Calculated properties

1. HfSnO<sub>4</sub> (Cmmm, No. 65): MACE-MPA-0 (machine-learned potential) lowest zone-center optical phonon frequency (negative if imaginary) 109.7 cm⁻¹
2. WZ GaAs, +3.6% strain along the [11-20] axis, no transverse cell relaxation: DFT-PBE E<sub>strained</sub> − E<sub>unstrained</sub> 10.43 meV per atom, tension-positive uniaxial stress 3.763 GPa